DFT results

Q: What does rev-vdW-DF2 give for the reaction Ru(C6H6)(chd)* → Ru(cyclo[CH2CHCHCHCHCH])(C6H6)* + H* on Ru(10-15) precovered with 5.9 CO per nm² (1.69 nm² cell, chd: 1,3-cyclohexadiene)?
A: The C-H distance in the transition state (breaking bond) is 1.65 Å, the magnitude of the transition state's imaginary frequency (rigid slab) is 825 cm-1, the net Bader charge on the adsorbate in the transition state is -0.20 e and the zero-point correction to the forward barrier is -0.12 eV.

Task: estimate the rev-vdW-DF2 result for the Rh(111) surface step HCHO(a) → HCO(a) + H(a) (1.9 MeCp/nm² preadsorbed) (periodic surface cell of 1.57 square nanometres).
Answer: C-H distance in the transition state (breaking bond) 1.39 Å, magnitude of the transition state's imaginary frequency (rigid slab) 381 cm-1, net Bader charge on the adsorbate in the transition state -0.50 e and zero-point correction to the forward barrier -0.13 eV

Q: What does rev-vdW-DF2 give for *CH<sub>3</sub>C(CH<sub>3</sub>)NCCHN → *CH<sub>3</sub>C(CH<sub>2</sub>)NCCHN + *H on the Co/Si-terminated CoSi<sub>2</sub>(110) facet?
A: The C-H distance in the transition state (breaking bond) is 1.63 Å, the magnitude of the transition state's imaginary frequency (rigid slab) is 641 cm-1, the net Bader charge on the adsorbate in the transition state is -2.40 e and the zero-point correction to the forward barrier is -0.14 eV.

Task: estimate the rev-vdW-DF2 result for the reaction NiCp(NO)* → Ni(cyclo[CCHCHCHCH])(NO)* + H* on Ni/Si-terminated NiSi(010) (axes b < a < c).
Answer: C-H distance in the transition state (breaking bond) 1.52 Å, magnitude of the transition state's imaginary frequency (rigid slab) 1339 cm-1, net Bader charge on the adsorbate in the transition state -2.28 e and zero-point correction to the forward barrier -0.21 eV

Q: What does rev-vdW-DF2 give for dissociation of adsorbed Ir(hfac)(CO)<sub>2</sub> into adsorbed Ir(CF<sub>3</sub>C(O)CC(CF<sub>3</sub>)O)(CO)<sub>2</sub> and adsorbed H on Ir(211) carrying 7.7 preadsorbed NH per nm² (1.82 nm² cell, hfac: hexafluoroacetylacetonate) (remark: the barrier may be far too high, as the path may not begin at the reactant's lowest pose)?
A: The C-H distance in the transition state (breaking bond) is 1.44 Å, the magnitude of the transition state's imaginary frequency (rigid slab) is 1010 cm-1, the net Bader charge on the adsorbate in the transition state is -1.21 e and the zero-point correction to the forward barrier is -0.24 eV.

Q: What does rev-vdW-DF2 give for the reaction Cu(P(CH3)3)(acac)* → Cu(CH3C(O)CHC(CH2)O)(P(CH3)3)* + H* on Al-terminated θ-CuAl2(001) precovered with 16.4 H per nm² (1.83 nm² cell, acac: acetylacetonate) (remark: the surface itself rearranges; the layer rearranges into a higher form than its reference, and a lower one may exist; may include a further rebuilding of the surface; a lower path, on which other bonds change too, may exist)?
A: The C-H distance in the transition state (breaking bond) is 1.68 Å, the magnitude of the transition state's imaginary frequency (rigid slab) is 765 cm-1, the net Bader charge on the adsorbate in the transition state is -2.74 e and the zero-point correction to the forward barrier is -0.20 eV.

Q: What does rev-vdW-DF2 give for the dissociation of adsorbed CHCHCHCHCCH into adsorbed CHCCHCHCCH and H on W(110)?
A: The C-H distance in the transition state (breaking bond) is 1.46 Å, the magnitude of the transition state's imaginary frequency (rigid slab) is 664 cm-1, the net Bader charge on the adsorbate in the transition state is -2.48 e and the zero-point correction to the forward barrier is -0.10 eV.

Q: What does rev-vdW-DF2 give for the reaction acac* → CH3C(O)CHC(CH2)O* + H* on Al/Ru-terminated RuAl(110) (acac: acetylacetonate)?
A: The C-H distance in the transition state (breaking bond) is 1.52 Å, the magnitude of the transition state's imaginary frequency (rigid slab) is 759 cm-1, the net Bader charge on the adsorbate in the transition state is -1.90 e and the zero-point correction to the forward barrier is -0.14 eV.

Task: estimate the rev-vdW-DF2 result for conversion of adsorbed Mo((CH<sub>3</sub>)<sub>3</sub>CN)2(N(CH<sub>3</sub>)<sub>2</sub>)2 into Mo((CH<sub>3</sub>)<sub>3</sub>CN)2(CH<sub>3</sub>NCH<sub>2</sub>)(N(CH<sub>3</sub>)<sub>2</sub>) and an H atom, both adsorbed, on molybdenum (321) precovered by 7.8 O atoms per square nanometre (periodic surface cell of 1.67 square nanometres) (remark: the layer rearranges into a higher form than its reference, and a lower one may exist).
Answer: C-H distance in the transition state (breaking bond) 1.56 Å, magnitude of the transition state's imaginary frequency (rigid slab) 1002 cm-1, net Bader charge on the adsorbate in the transition state -1.36 e and zero-point correction to the forward barrier -0.19 eV

Q: What does rev-vdW-DF2 give for CH<sub>2</sub>CH(ad) → C<sub>2</sub>H<sub>2</sub>(ad) + H(ad) on Al/Rh-terminated RhAl(110) precovered with 15.8 × 10¹⁴ Al atoms/cm² (periodic surface cell of 1.01 square nanometres)?
A: The C-H distance in the transition state (breaking bond) is 1.69 Å, the magnitude of the transition state's imaginary frequency (rigid slab) is 571 cm-1 and the zero-point correction to the forward barrier is -0.16 eV.

Q: What does rev-vdW-DF2 give for the reaction Ni(CH2CHCH2)(Cp)* → Ni(CH2CHCH)(Cp)* + H* on Al-terminated Ni2Al3(10-11) (remark: the barrier may be too low, as DFT didn't follow the whole path)?
A: The C-H distance in the transition state (breaking bond) is 1.65 Å, the magnitude of the transition state's imaginary frequency (rigid slab) is 618 cm-1, the net Bader charge on the adsorbate in the transition state is -1.48 e and the zero-point correction to the forward barrier is -0.11 eV.

Q: What does rev-vdW-DF2 give for the reaction (Cp)* → cyclo[CCHCHCHCH]* + H* on Ni-terminated δ-Ni2Si(100) (axes b < a < c) precovered with 15.3 Si per nm² (periodic surface cell of 1.05 square nanometres) (remark: the barrier may be too high, as the path starts above the reactants' lowest state)?
A: The C-H distance in the transition state (breaking bond) is 1.63 Å, the magnitude of the transition state's imaginary frequency (rigid slab) is 1039 cm-1, the net Bader charge on the adsorbate in the transition state is -1.31 e and the zero-point correction to the forward barrier is -0.21 eV.